Simulation summary

compound	space group	case	functional	remark	result
RbMoSbO6	Ima2	(121) surface	r²SCAN	-	surface energy per unit area 0.89 J m-2
zirconium germanide ZrGe₂	#63	interstitial F atom (Fᵢ)	r²SCAN	sensitive to the k-mesh	F binding energy (one added atom) 1.02 eV